NaNCO (R3m) | DFT-LDA | CBM effective mass 0.64 m0
Co₂RuTa (P4/mmm) | DFT (PBEsol) | cell volume per atom 12.5 A^3/atom
AgAl5 (P2/m) | DFT (PBEsol) | resistivity ρ at 300 K 6.4 uOhm cm
γ-MoC (P6̄m2), at 2.5 GPa | DFT (PBEsol) | volume strain εV -0.663 %